Computed values

wurtzite cadmium oxide (space group P6₃mc), (112̄0)-oriented surface, 9.1 Å thick layer by LDA => calculated lowest direct band-gap energy E_dir 0.539 eV; vs lab value: bulk CdO (Fm-3m): smallest direct gap 2.3 eV (approximate)
BaNb₆O₉Zn (space group Pmm2), intermediate pair by HSE12s => density of electronic states g(E) within roughly 0.4 eV on either side of the Fermi level 0.178 states/eV per atom
Al₄CoNi₂Pt (space group P4mm), (110)-oriented surface, 10.2 Å thick layer by HSE06 (remark: doubtful: it includes the strain energy of another functional's geometry) => surface energy 1.6 J/m^2
RuAsP (space group P2/m), Sn substituting for As, 1 in 8 by HSE06 => calculated largest gap near EF 0.292 eV, calculated energy separation between the highest filled and lowest empty states 0.000 eV; vs lab value: undoped RuAsP (phase not stated): optical gap 0.8 eV (298 K, approximate, sintered powder, diffuse reflectance)